DFT results

With DFT-LDA, we obtain for As2 Ga1 In4 Sb3 (010) [No. 44] (8.9 Å thick film) an ionisation energy of 4.7 eV.

Calculations on a (100) thin film of Ag1 B1 S2 (ca. 13 Å thick, in the ordered crystal's own setting, outermost S sites occupied by Te) with HSE06 hybrid DFT yield an ionisation energy of 5.6 eV.

Calculations on Br1 Sb1 Sr2 (101) [No. 141] (17.5 Å thick film) with r2SCAN meta-GGA yield an ionisation energy of 3.0 eV.

With r2SCAN meta-GGA, we obtain for Ag1 C2 Li1 (11-20) [No. 187] (9.4 Å thick film) an ionisation energy of 6.0 eV.